DFT results

compound	space group	system	theory	remark	result
Ag1.125Cu1.875PS4	Pmn2_1	random mixed crystal	r2SCAN	-	ΔE_mix 20.2 meV/atom; ΔH_mix/[x(1 − x)] 0.230 eV per shared site; mass per unit volume 4.45 g cm⁻³; unit-cell volume increase over the Vegard value -0.2 %
Gd2WO6 (120) surface	P2_12_12_1	top layer half a layer of O, then half a layer of O and O	r2SCAN	-	γ_surf 1.0 J/m^2
SiSeS	P2_1/c	N-on-Se substitution, at the chemical potential limit most favorable to the defect	r²SCAN+rVV10 with HSE06 band edges	further charges may be stable	defect formation energy at mid-gap 1.64 eV
Y3ScO6	Cmc21	Cl on O's site, site 8b at 0.16 0.01 0.27, in the growth that favours it most	r²SCAN with HSE06 band edges	further charges may be stable	defect formation energy at mid-gap 0.16 eV
Ca2V2O7	C2/m	F-on-O substitution, 4i site at (0.39, 0, 0.71)	r²SCAN with HSE06 band edges	further charges may be stable	trap level E_t − E_v (0/+) 3.10 eV; trap depth E_c − E_t (0/+) 1.68 eV
Sc6WO12	R-3	Cl on O's site, site 18f at 0.02 0.18 0.88	r²SCAN with HSE06 band edges	further charges may be stable	zero-phonon transition energy for hole capture by the q = 0 defect 3.65 eV; lattice reorganization energy λ (h⁺ capture, initial q = 0) 0.93 eV; mean phonon energy of the q → q + 1 hole-capture transition with q = 0 78 meV; Huang–Rhys factor (lower bound) for hole capture in the 0 charge state 11.9; classical NMP hole-capture barrier (initial charge state 0) 1.99 eV; vertical emission energy for radiative hole capture by the 0 state 2.72 eV
delafossite CuGaO2	R-3m	interstitial Ga	r²SCAN with HSE06 band edges	further charges may be stable	0–0 transition energy for electron capture starting from charge state +2 1.66 eV; relaxation energy for electron capture in charge state +2 0.32 eV; PL peak position for radiative electron capture by the +2 charge state 1.34 eV; PL band width W(300 K) for electron capture by the +2 state 0.34 eV
CdIn4As4Se	R3m	As vacancy, 3a (0, 0, 0.05), allowed μ_i giving the lowest defect ΔH_f	r²SCAN+rVV10 with HSE06 band edges	further charges may be stable	energy of formation for net charge +3 with the electron chemical potential at the VBM 1.27 eV; energy of formation for net charge +2 with the electron chemical potential at the VBM 1.55 eV; energy of formation for net charge +1 with the electron chemical potential at the VBM 1.29 eV; energy of formation for net charge 0 with the electron chemical potential at the VBM 1.72 eV; energy of formation for net charge -1 with the electron chemical potential at the VBM 2.57 eV
Pr2AlGe6 (001) surface	C2/m	top layer 4 Ge, then Al	r2SCAN	-	γ_surf 0.9 J/m^2
La2IrPd3Ga4 (100) surface	P-4m2	top layer LaPd2Ga2, then LaIrPdGa2	r2SCAN	-	vacuum work function 3.9 eV
orthorhombic BaF2	Pnma	(011) surface, ending in F over F and Ba, from the bulk band edges	r2SCAN	-	valence band maximum below the vacuum level 7.9 eV
3C-SiC	-	P–H defect pair (P_Si–H_i)	HSE06	-	association energy for Fermi level at the valence band maximum (isolated defects minus complex) -0.37 eV; association energy for Fermi level in the middle of the gap (isolated defects minus complex) -0.37 eV; association energy for Fermi level at the conduction band minimum (isolated defects minus complex) 0.41 eV; association energy for neutral pair from neutral constituents (isolated defects minus complex) 1.38 eV
TmNiGa2	Cmcm	(001) surface, ending in Ga over TmNi	r2SCAN	-	γ_surf 1.7 J/m^2
Cu5Sn2S7	C2	-	r2SCAN	-	nearest-neighbour Cu–S distance 2.27 Å; nearest-neighbour Sn–S distance 2.43 Å
AgRuO4 (101) surface	I4_1/a	top layer Ag, then O	r2SCAN	-	vacuum work function 5.3 eV
(GaxY1−x)2Se3 (x = 0.625)	Cc	random mixed crystal	HSE06	The cell didn't keep the structure that is given, since its atoms moved up to 2.6 Å from their sites, so its values are those of a distorted form	calculated bandgap 1.9 eV